{"formula": "Ba5CaSi12", "sg": "C2/m", "case": "far pair", "xc": "r2SCAN", "remark": "doubtful: the result may have an error that comes from the set-up or the analysis", "defect–defect interaction energy (negative if attractive) [eV]": -0.054}
{"formula": "Na8SbSe7", "sg": "#8", "case": "distant dopant pair", "xc": "PBEsol", "defect–defect interaction energy (negative if attractive) [eV]": -0.473}
{"formula": "Fe2Co19Pd9", "sg": "#150", "case": "distant dopant pair", "xc": "BEEF-vdW", "remark": "doubtful: it includes the strain energy of another functional's geometry", "defect–defect interaction energy (negative if attractive) [eV]": 0.029}
{"formula": "Rb5RaK4Cu2Sb4", "sg": "Cm", "case": "far pair", "xc": "r2SCAN", "remark": "doubtful: it includes the strain energy of another functional's geometry", "defect–defect interaction energy (negative if attractive) [eV]": 0.360}
{"formula": "Mg7PbGe4", "sg": "#44", "case": "middle one of the dopant pairs", "xc": "PET-OMat-S (machine-learned potential)", "remark": "doubtful: the cells may differ in a second way, such as a distortion that only some of them made, so their differences needn't come from the stated change", "defect–defect interaction energy (negative if attractive) [eV]": -0.737}
{"formula": "Ta4B7P", "sg": "#25", "case": "middle one of the dopant pairs", "xc": "OFR2", "remark": "doubtful: it includes the strain energy of another functional's geometry", "defect–defect interaction energy (negative if attractive) [eV]": -0.943}
{"formula": "YHf5In8", "sg": "#8", "case": "middle one of the dopant pairs", "xc": "PET-OMat-S (machine-learned potential)", "remark": "doubtful: the result may have an error that comes from the set-up or the analysis", "defect–defect interaction energy (negative if attractive) [eV]": -0.348}
{"formula": "Mn2ZnGa9", "sg": "Cm", "case": "close pair", "xc": "HSE06", "remark": "doubtful: it includes the strain energy of another functional's geometry", "defect–defect interaction energy (negative if attractive) [eV]": -0.011}
{"formula": "NaAl11N12", "sg": "#1", "case": "dopants on nearby sites", "xc": "r²SCAN+rVV10", "remark": "doubtful: it includes the strain energy of another functional's geometry", "defect–defect interaction energy (negative if attractive) [eV]": -0.490}
{"formula": "Hf9BiSi5", "sg": "#12", "case": "distant dopant pair", "xc": "OFR2", "remark": "doubtful: it includes the strain energy of another functional's geometry", "defect–defect interaction energy (negative if attractive) [eV]": -0.121}
{"formula": "Li2Ga22Ge3", "sg": "#1", "case": "dopants on nearby sites", "xc": "r2SCAN", "remark": "doubtful: it includes the strain energy of another functional's geometry", "defect–defect interaction energy (negative if attractive) [eV]": -0.119}
{"formula": "Ru2Zn11In", "sg": "#51", "case": "middle one of the dopant pairs", "xc": "PET-OMAD-S (machine-learned potential)", "defect–defect interaction energy (negative if attractive) [eV]": -0.103}
{"formula": "HfW2MoSi7As", "sg": "#38", "case": "middle one of the dopant pairs", "xc": "PET-OMAD-S (machine-learned potential)", "defect–defect interaction energy (negative if attractive) [eV]": -0.108}
{"formula": "Cd4Zn4SeO7", "sg": "#8", "case": "dopants on nearby sites", "xc": "HSE06", "remark": "doubtful: it includes the strain energy of another functional's geometry", "defect–defect interaction energy (negative if attractive) [eV]": -0.973}
{"formula": "In6Ga6PN9As2", "sg": "#6", "case": "dopants on nearby sites", "xc": "HSE06", "remark": "doubtful: it includes the strain energy of another functional's geometry", "defect–defect interaction energy (negative if attractive) [eV]": -0.150}
{"formula": "Mg7ReP4N12", "sg": "#1", "case": "dopants on nearby sites", "xc": "PBEsol", "defect–defect interaction energy (negative if attractive) [eV]": -2.509}
{"formula": "Be13AsTe12", "sg": "#1", "case": "dopants on nearby sites", "xc": "PET-OMat-S+D3(BJ) (machine-learned potential)", "defect–defect interaction energy (negative if attractive) [eV]": 0.415}
{"formula": "ZrSn3S5BrTe2", "sg": "#8", "case": "dopants on nearby sites", "xc": "PBEsol", "remark": "doubtful: the reference from which the result counts may be unsound", "defect–defect interaction energy (negative if attractive) [eV]": 0.094}
{"formula": "Nb9Te16Se2", "sg": "#8", "case": "distant dopant pair", "xc": "SCAN+rVV10", "remark": "doubtful: it includes the strain energy of another functional's geometry", "defect–defect interaction energy (negative if attractive) [eV]": -0.107}
{"formula": "Ir3Rh15Al16Ga2", "sg": "#12", "case": "distant dopant pair", "xc": "SG4", "remark": "doubtful: it includes the strain energy of another functional's geometry", "defect–defect interaction energy (negative if attractive) [eV]": 0.003}
{"formula": "Mg7AuC12", "sg": "P1", "case": "middle pair", "xc": "HSE06", "remark": "doubtful: it includes the strain energy of another functional's geometry", "defect–defect interaction energy (negative if attractive) [eV]": -0.658}
{"formula": "Mg2FeCu7In2", "sg": "Pm", "case": "far pair", "xc": "HSE06", "remark": "doubtful: it includes the strain energy of another functional's geometry", "defect–defect interaction energy (negative if attractive) [eV]": -0.006}
{"formula": "Cd4GaP7", "sg": "P1", "case": "close pair", "xc": "HSE06", "remark": "doubtful", "defect–defect interaction energy (negative if attractive) [eV]": -0.040}
{"formula": "In3Zn2Ga10P15", "sg": "#1", "case": "dopants on nearby sites", "xc": "HSE06", "remark": "doubtful: it includes the strain energy of another functional's geometry", "defect–defect interaction energy (negative if attractive) [eV]": 0.020}